Simulation summary

In3GaSe2S2 [P3m1]
functional: PET-OMat-S+D3(BJ) (machine-learned potential)
bulk modulus: 30 GPa